DFT results

Task: estimate the CHGNet 0.3.0 (machine-learned potential) result for orthorhombic ordered Hf0.5Ti0.5O2 [Pmmm] (uniaxial [100] strain of -2.4%).
Answer: mean atomic volume 12 Å³ per atom